Computed values

Tl₄O₄ClFI₂ in Fmm2 / HSE06+D3(BJ) / Tl₂O₂ClI–Tl₂O₂FI mixing energy (Pmm2 endmembers as reference) 7.258 meV per atom